Computed values

θ-Al2O3 (C2/m), F on O's site next to Mg on Al's site, charge -1, spin 1/2, on the O site with 3 Al at a mean 1.83 Å and the Al site with 6 O at a mean 1.93 Å, about C1 symmetry by HSE06 (remark: this charge is never the stable one) => sum of Al atomic spin populations 0.55 electrons, sum of F atomic spin populations 0.08 electrons, sum of Mg atomic spin populations 0.02 electrons, sum of O atomic spin populations 0.35 electrons
amorphous gallium zinc oxide with an atomic Ga:Zn ratio of 1:2, O atom (bonded to 4 Zn at 1.95 to 2.01 Å), quenched sample no. 5, free of defects by r2SCAN with semicore states (remark: such values missed their lab check; a learned potential made the glass) => ¹⁷O quadrupole coupling C_Q (eQV_zz/h) 1.89 MHz
O dangling bond (backed by one Si) with added F near the interface of SiO2 on the polar faces of 4H-SiC, 3.3 Å into the amorphous SiO$_2$ from interface 1, the Si face (0001) of 4H-SiC against SiO$_2$ by HISS (remark: one site in one model; a lower structure may be missing; the passivant doesn't stay bonded at the defect; the defect moves or rebonds away from this site; its depth differs with its charge; the same calculation in HSE06 missed its lab check) => +1/-1 trap level above the valence band edge of 4H-SiC 1.71 eV, -1/-2 trap level above the valence band edge of 4H-SiC 3.49 eV
amorphous In-Zn oxide (In:Zn = 1:1), O atom (bonded to 1 In and 3 Zn; to 1 In and 2 Zn without the defect; 3.17 Å from the defect) at an O vacancy (charge +2; the missing O was bonded to 1 In and 3 Zn; nearest metals In at 1.9 Å, Zn at 2.2 Å, Zn at 2.6 Å, Zn at 3.0 Å and Zn at 3.3 Å) by r2SCAN (remark: such values missed their lab check; a learned potential made the glass; includes a lasting rearrangement of the glass; the sign means little, as η is near 1) => ¹⁷O quadrupole coupling C_Q (eQV_zz/h) 2.42 MHz, quadrupolar asymmetry 0.98
aqueous cleavage of the Ti-N bond of Ti(NH2)3-NHTi(NH2)3 (a cluster model of a nitrogen-rich nitride of Ti) by water, hydrolysis in pure water, 3 additional explicit water molecules by ωB97M-V/C-PCM//B3LYP-D4 (remark: this method missed its lab check; the change with temperature is unreliable; the metal has fewer neighbors than in many solids, so may react far more easily than its film; the metal may hold too few waters; ωB97M-V's barriers on metals are below measured ones; forms with a further bridge, which can be much lower, were left out) => common logarithm of the transition-state theory (TST) rate per bond per second in pure water at 80 °C 8.0, common logarithm of the transition-state theory (TST) rate per bond per second in pure water at 160 °C 8.9
(0001) face of beta-Si$_3$N$_4$ bearing 6.0 NH$_2$ and 6.0 NH species per square nanometre, O atom (in C6H14O3V; bonded to V) of the adsorbed product of the step N-H* + VO(OiPr)3 → N-VO(OiPr)2* + iPrOH, θ = 0.67 nm⁻² by PBEsol ΔSCF on r2SCAN+rVV10 geometries (remark: not checked against measurements; the product may have lower forms; less sure, as electrons probably drifted into a level that the hole pulls down) => core-level O 1s binding-energy shift (relative to O bonded to V in gaseous VO(OiPr)3) -1.68 eV
isolated Au adatom on Zn(0001) by transition-state theory on r2SCAN+rVV10 (remark: this method missed its lab check on barriers; only a scale, as the barrier is under 3 kT) => hopping rate per path in the easiest direction at 250 °C 8.9e+10 s⁻¹, hopping rate per path in the easiest direction at 400 °C 1.6e+11 s⁻¹
OH-terminated amorphous SiO$_2$ (4.1 OH nm⁻²), surface O atom (bonded to Si, and to Al of the adsorbate; 0.4 Å below the adsorbate-free surface's top heavy atom) beside the adsorbed product of the step O-H* + (O)2AlMe* → (O)3Al* + CH4 (earlier: AlMe3 monomer binds at O-H and loses Me as CH4, then the grafted group loses Me as CH4 to another O-H), θ = 0.69 nm⁻² by r2SCAN ΔSCF on r2SCAN+rVV10 geometries (remark: its lab check passed, but had no case like this; one small patch, and a learned potential made the glass; the surface is metastable, as it has a lower form; the product may have lower forms) => E$_B$(O 1s) (adsorbate-free surface E$_{vac}$ = 0, calibrated to one experimental line) 537.36 eV, ΔE$_B$(O 1s) relative to the substrate line -0.85 eV, initial-state O 1s chemical shift referenced to the substrate signal -1.04 eV, final-state (screening) contribution to the O 1s binding energy shift from the substrate line 0.19 eV
Al$_4$Ca (I4/mmm), defect formed when C substituted on the Ca site rearranges by PBEsol + defect scattering theory (remark: not checked against measurements; a host atom left its site as it relaxed; may depend on the cell's size) => average residual resistivity per at.% over crystal directions, dilute limit 69.0 μΩ cm per at.%
gaseous HfEt(NMe2), name: (dimethylamido)(ethyl)hafnium by G0W0@ωB97X-D3(BJ)//ωB97X-D3(BJ) (remark: not checked against measurements; the spin-orbit correction may lower a closed shell slightly too much) => negative of the energy of occupied level 13 relative to vacuum, counted from the highest, degenerate levels grouped 19.6 eV, negative of the energy of occupied level 14 relative to vacuum, counted from the highest, degenerate levels grouped 20.1 eV, negative of the energy of occupied level 15 relative to vacuum, counted from the highest, degenerate levels grouped 23.0 eV, negative of the energy of occupied level 16 relative to vacuum, counted from the highest, degenerate levels grouped 23.5 eV, negative of the energy of occupied level 17 relative to vacuum, counted from the highest, degenerate levels grouped 27.3 eV
Si(100)-(2×1), with one NH2 and one H on each dimer, and every NH2 on the same side of the row, band of the scissor of CH2 bonded to C and N (mixed with the antisymmetric deformation of CH3 bonded to C; 2 modes per cell) at the reacting site after the step N-H* + Hf(NEtMe)4 → N-Hf(NEtMe)3* + HNEtMe, 1.2 nm² cell by r2SCAN+rVV10 (remark: not checked against measurements; the product may have lower forms) => infrared intensity I$_⊥$ (per cell, field perpendicular to the surface plane) 4.3 km/mol
cubic ZnS (F-43m) with Cl on 1.56% of the S sites (4.0×10²⁰ cm⁻³), periodic array of neutral dopants, at the undoped r2SCAN lattice, no spin-orbit coupling by LAK on r2SCAN geometries (remark: the same calculation in HSE06 missed its lab check) => theoretical Δ(E$_C$ − E$_V$) on doping for the host-like band edges -0.036 eV
amorphous gallium zinc oxide with an atomic Ga:Zn ratio of 2:1, O atom (bonded to 2 Ga and 1 Zn; 2.96 Å from the defect) at an O vacancy holding one H (charge +1; as H on metal; the missing O was bonded to 3 Ga; nearest metals Ga at 1.8 Å, Ga at 1.9 Å, Ga at 2.9 Å, Ga at 3.5 Å and Zn at 3.5 Å) by LAK on r2SCAN geometries (remark: such values missed their lab check; a learned potential made the glass) => ¹⁷O quadrupole coupling C_Q (eQV_zz/h) -4.54 MHz
beta-Ga$_2$O$_3$ (C2/m), Rh dopant on a Ga site, octahedral Ga position, charge q = 0, isotropic average by r2SCAN + T-matrix and Boltzmann transport (remark: this method missed its lab check) => phonon thermal conductivity at room temperature and a defect density of 1 × 10¹⁷ cm⁻³ 18.7 W/m·K, κ$_L$ at room temperature with 1 × 10¹⁸ defects/cm³ 18.7 W/m·K, κ$_{ph}$ (T = 300 K, n$_{def}$ = 1 × 10¹⁹ cm⁻³) 18.7 W/m·K, lattice contribution to the thermal conductivity at room temperature with 1 × 10²⁰ defects per cm³ 18.1 W/m·K, lattice thermal conductivity at room temperature for a defect concentration of 1 × 10²¹ cm⁻³ 14.5 W/m·K
Mo$_3$Al (Pm-3n), Zr dopant on an Al site, element-rich limits at μ$_i$ = μ$_i$(pure element) or where a vacancy formation energy reaches zero, other compounds neglected by PBEsol on r2SCAN geometries (remark: not checked against measurements) => Zr impurity formation energy in the Mo-rich limit, referenced to bulk Zr 1.01 eV, Zr impurity formation energy in the Al-rich limit, referenced to bulk Zr 1.97 eV
Si$_3$H$_8$* → SiH$_3$SiH$_2$SiH$_2$* + H*, Ni/Si-terminated NiSi(111), 1.9 acac nm⁻² precoverage, 1.54 nm² cell, acac: acetylacetonate by RPBE//rev-vdW-DF2 (remark: an adsorbed state may be short-lived; the reactant is unbound in this method, so this means little) => activation energy from the adsorbed reactant 0.31 eV
HfO$_2$(-111) (monoclinic, fluorinated, F coverage 18.3 nm⁻²), C atom (bonded to 2 H and 2 C; one of 2 alike) of intact adsorbed BuSH, θ = 0.76 nm⁻² by HSE06 ΔSCF on r2SCAN+rVV10 geometries (remark: its lab check passed, but had no case like this; the surface is metastable, as it has a lower form; a bond of the surface opens) => E$_B$(C 1s) (adsorbate-free surface E$_{vac}$ = 0, calibrated to one experimental line) 290.68 eV
Ta (Im-3m), titanium atoms randomly occupying tantalum lattice sites, concentration of 12.0 per 100 host sites by PBEsol => mass density 15.7 g/cc, ΔV/V$_0$ vs. the defect-free crystal with equal site count (uncertainty ≥ 0.5 percentage points) -0.8 %
4H-SiC, Ir at an interstitial site, 4H polytype, charge 0, spin 1/2, about C1 symmetry, nucleus: Ir with 3 C at 1.93 to 2.15 Å and 5 Si at 2.14 to 2.60 Å, part of the defect, 1.93 Å from the atom with the most spin by DD-PBE0 on HSE06 geometries (remark: transition-metal guests' couplings missed their lab check; much of the isotropic part may be the PAW potential's error; the PAW potential made test molecules' isotropic parts too large; the orbital term is left out, and may be large; the isotropic part lacks core polarization) => isotropic ¹⁹³Ir hyperfine coupling a -37.3 MHz
low-density amorphous InGaZnO$_4$ (5.24 g/cm³), O atom (bonded to 1 In, 1 Ga and 1 Zn; 3.22 Å from the defect) at an O vacancy with one H 2.6 Å away (charge -1; as H on metal; the missing O was bonded to 2 In and 2 Zn; the metals nearest to the vacant site are In at 1.6 Å, In at 2.0 Å, Zn at 2.2 Å, Zn at 2.3 Å and Ga at 3.4 Å) by r2SCAN (remark: not checked against measurements; a learned potential made the glass; metals trap two of the electrons, and in HSE06 such forms are almost never as stable as charge +1; without the cell's charged background, about 0.2 eV higher per unit of positive charge; with the core hole its sign may differ) => initial-state O 1s core-level shift (CLS) from the mean O binding energy in the defect-free film -0.42 eV, O 1s binding energy shift in the initial-state approximation, relative to the same atom without the defect -0.37 eV
a shorted capacitor of tetragonal (P4mm) PbTiO3 (001) between O-ended IrO2(110) electrodes, 11 cation planes thick, ending in TiO2, rutile IrO2 strained to fit the film, abrupt single-domain model, at the interface that the polarization points toward by r2SCAN+rVV10 (remark: not checked against measurements; an electrode reconstructed; the film reconstructed here) => surface density of contacts between the film's Ti and the electrode's Ir 10.6 per nm², minimum Ti(film)–Ir(electrode) interatomic distance d$_{min}$ 2.84 Å, ⟨d⟩ of Ti(film)–Ir(electrode) contacts 3.18 Å
Ir(111) slab with a p(2×2) array of O adatoms in threefold fcc positions (¼ monolayer), surface Ir atom (bonded to 9 Ir, and to Cl of the adsorbate; 1.2 Å below the adsorbate-free surface's top heavy atom; one of 2 alike) beside reacted GaCl3 (split into Cl2Ga (on Ir) and Cl (on Ir)), θ = 0.98 nm⁻² by PBEsol ΔSCF on r2SCAN+rVV10 geometries (remark: its lab check passed, but had no case like this; other products may be lower) => Ir 4f7/2 binding energy (referenced to the Fermi level, calibrated to one measured line) 60.46 eV, ΔE$_B$(Ir 4f7/2) relative to the substrate line -0.35 eV
an N vacancy with added F near the interface of Si2N2O on Si(001), 0.2 Å into the Si from interface 1 by HSE06 (remark: one site in one model; this method missed its lab check) => E$_t$ − E$_v$ (+2/0), Si 0.05 eV
surface reaction WOCl$_4$_ad → WCl$_4$_ad + O_ad on Si-terminated WSi$_2$(112) (tetragonal phase) in the presence of 7.2 coadsorbed H per nm², slab area 1.24 × 10⁻¹⁴ cm² per cell by rev-vdW-DF2 (remark: the layer rearranges into a higher form than its reference, and a lower one may exist; DFT didn't follow the whole path) => TS W···O distance (bond cleavage) 2.20 Å, imaginary frequency of the transition state (magnitude, rigid slab) 81 cm⁻¹, q$_{ads}$(TS), net Bader charge -1.58 e, ZPVE correction to the forward barrier height -0.02 eV
Ru (P63/mmc), in shear on (11-22) along [-1-123], other stresses relaxed by r2SCAN (remark: this method missed its lab check; in r2SCAN an instability sets in before the peak) => ideal shear strength (ISS) taken as the first peak in true stress 24.8 GPa, theoretical shear strength normalised by the shear modulus 0.113
Pb-doped β-Ga$_2$O$_3$ (C2/m, 4.17% of Ga sites substituted, 1.6×10²¹ cm⁻³), charge-neutral periodic doping, site bonded to 6 oxygen atoms, cell fixed to the undoped r2SCAN lattice, dopant site symmetry m, no spin-orbit interaction by TASK on r2SCAN geometries (remark: not checked against measurements; another form is close in energy, and other methods may prefer it) => shift due to doping of the lowest-energy minority-spin level arising from the splitting of the valence band maximum (VBM) -0.045 eV, minority-spin spectral weight carried by the lowest level arising from the splitting of the valence band maximum (VBM) 15 %, doping-induced shift of the second-lowest level of the split valence band edge (minority spin) 0.033 eV, spectral weight of the 2nd-lowest sublevel of the split VB edge for minority spin 72 %
amorphous gallium zinc oxide with an atomic Ga:Zn ratio of 5:1, O atom (bonded to 3 Ga at 1.84 to 1.90 Å), quenched sample no. 3, free of defects by r2SCAN with semicore states (remark: such values missed their lab check; a learned potential made the glass) => ¹⁷O quadrupole coupling C_Q (eQV_zz/h) 5.60 MHz
the second transition state in the aqueous cleavage of the Si-N bond of Si(CH3)2(NH2)-NHSiH3 (a cluster model of SiCN) by HF with HCl, 3 further explicit waters, etchant at 1 mol/L, its parts already together, associative path; at this point: H transfer by B3LYP-D4/C-PCM => Si–N(leaving group) distance 1.818 Å, magnitude of the imaginary vibrational frequency 844 cm⁻¹
amorphous In-Ga-Zn oxide (In:Ga:Zn = 3:1:2), O atom (bonded to 2 In and 1 Zn; to 3 In and 1 Zn without the defect; 2.63 Å from the defect) at an O vacancy with one H 4.0 Å away (charge -1; as H on metal; the missing O was bonded to 2 In and 2 Zn; the metals nearest to the vacant site are In at 1.3 Å, In at 1.7 Å, In at 2.8 Å, Zn at 3.8 Å and Ga at 3.8 Å) by r2SCAN (remark: such values missed their lab check; a learned potential made the glass; metals trap two of the electrons, and in HSE06 such forms are almost never as stable as charge +1) => ¹⁷O quadrupole coupling C_Q (eQV_zz/h) 5.29 MHz, quadrupolar asymmetry 0.42
a 3-atom Mg cluster on bare wurtzite ZnO(10-10), unreacted with the surface by rev-vdW-DF2 (remark: the same calculation in r2SCAN+rVV10 missed its lab check; a larger cell may hold a lower, longer shape; rests on an intact structure that is metastable against reacting with the surface) => flat-lying to heaped or upright conversion energy 0.49 eV
gas-phase dissociative electron attachment e⁻ + Al(CH2Ph)Cl2 → AlCl2⁻ + CH2Ph by CCSD(T)//ωB97X-D3(BJ) (remark: not checked against measurements) => 0 K thermochemical threshold energy 0.72 eV
H-capped In$_{0.5}$Ga$_{0.5}$P(001)-(2×2), band of the symmetric C-H stretch of CH3 bonded to Zn (one mode per cell) at the reacting site after the step Zn(CH3)2(g) + H* → ZnCH3* + CH4(g) (at a surface P atom; with one H on each dimer), computational cell 1.3 nm² in area by rev-vdW-DF2 (remark: the product may have lower forms) => average interatomic distance in the bonds that stretch 1.100 Å